First-principles data

[PET-OMat-S (machine-learned potential)] CoNiAs₂ (No. 58): formation energy = -0.26 eV per atom
[r2SCAN+D3(BJ)-ATM] Ga₂PSb (No. 122): V/N = 23.8 Å^3/atom
[GGA-PBEsol] Si₃Ge₂Sn (No. 156), P_Ge (site 4 of 4), site fraction 1/12: unit-cell edge length a = 4.031 angstrom, length of lattice vector c = 19.67 angstrom, ⟨d_NN⟩ (dopant site, 4-fold coordination) = 2.449 angstrom, relative change in mean atomic volume = -0.382 %
[GGA-PBEsol] NiSi, film with its surfaces parallel to the (100) planes, ca. 10 Å thick, outermost silicon exchanged for germanium: work function = 4.73 eV
[GGA-PBEsol] TiSiO4 (Cmmm), (100) surface, 12.5 Å film: specific surface energy = 0.79 J/m^2
[AM05] Al₁₃Os₄ (No. 2): electronic DOS in a window of about ±0.4 eV centered on the Fermi energy = 0.255 states/eV per atom
[r2SCAN+D3(BJ)] MnS₂ (No. 2), 2D sheet, 1 ML: formation energy = -0.49 eV per atom
[PBE+rVV10L] FeNiGeSi (No. 4), (100) surface, film 4.5 angstroms in thickness (remark: doubtful): IP = 4.79 eV
[GGA-PBEsol] NaLi3I4 (Pm-3m): average high-frequency dielectric constant = 4.052, directionally averaged long-wavelength refractive index = 2.013, birefringence (n_e − n_o) = 0.000
[HSE06@PBE] MoO₃, Ta_Mo in a sheet, 25% Ta doping: computed gap between the highest occupied and lowest unoccupied levels = 1.895 eV, total magnetization of the cell = 1 μ_B, largest local magnetic moment (spin contribution) = 0.388 μ_B
[GGA-PBEsol] rocksalt HfC (No. 225), W_Hf, 25% W doping: electronic DOS in a window of about ±0.4 eV centered on the Fermi energy = 0.286 states/eV per atom
[GGA-PBEsol] SiGe₅N₈ (No. 166): average high-frequency dielectric constant = 6.559, directionally averaged long-wavelength refractive index = 2.561, birefringence (n_e − n_o) = -0.020
[PBE+D3(BJ)] Cd₂ZnCl₆ (No. 12), 2D sheet, 1 ML: computed E_gap = 4.05 eV
[r2SCAN meta-GGA] Cd2SSe (P3m1), neutral Cd vacancy (next to 1 S and 3 Se), 36-atom cell, from the pure elements: formation energy = 3.92 eV
[GGA-PBEsol] Al₂AsSb (No. 8): shear modulus (VRH average) = 32.90 GPa, E_VRH = 83.63 GPa
[PET-MAD-S 1.6 (machine-learned potential)] Ca₂Si₃C (No. 155): V/N = 17.7 Å^3/atom
[r2SCAN meta-GGA] Na₄Ag₂SbAs (No. 38) (remark: doubtful: it includes the strain energy of another functional's geometry): formation energy = -0.45 eV per atom
[GGA-PBEsol] WVO4 (P21): electronic DOS in a window of about ±0.4 eV centered on the Fermi energy = 0.435 states/eV per atom
[HSE06@PBE] 3R-MoSe₂, 2D sheet, 2-layer-thick film (remark: doubtful): electron affinity (EA) = 3.54 eV
[GGA-PBE] Li₈SnWO₈ (No. 2): formation energy = -1.92 eV per atom
[revPBE] W (No. 229), (111) surface, film 4.6 angstroms in thickness (remark: doubtful): work function = 3.88 eV; vs experiment: work function 4.6 eV ((111) face, clean substrate before CO adsorption)
[GGA-PBE] TiSi₃C₄ (No. 115), Hf_Ti, site fraction 1/4 (remark: doubtful: it includes the strain energy of another functional's geometry): substitution energy = 0.32 eV
[PET-OMAD-S (machine-learned potential)] chalcopyrite CuGaTe₂, (110) surface, film 6.5 angstroms in thickness: specific surface energy = 0.33 J/m^2
[DFT-LDA] orthorhombic tridymite (SiO₂) (No. 20), (110) surface, film 4.4 angstroms in thickness: IP = 8.87 eV; vs experiment: SiO2 (amorphous): ionisation energy 9.4 eV